First-principles data

r²SCAN+D3 run on Heusler Ru2HfSn (Fm-3m) finished: a-axis length = 6.377 Å